First-principles data

r²SCAN predicts that the (11-20) surface plane of Zn2CuPdBa4 in P-6m2 (8.9 Å slab) (remark: doubtful) has a N(E) within ~0.2 eV of EF of 0.802 states/eV per atom. r²SCAN gives a V_Sc^0 center (next to 6 Br) in NiSc7Br12 in R-3 (vs. pure elements, 40 atoms/cell) a formation energy E_f of 1.21 eV. HSE06 gives a V_As^0 center (site 1 of 3) in Ga4BAs3Sb2 in R3m (supercell of 40 atoms) a calculated energy gap between occupied and unoccupied states of 0.000 eV. EAM (force field) predicts that W3Fe in Fm-3m has a bulk modulus B of 253 GPa.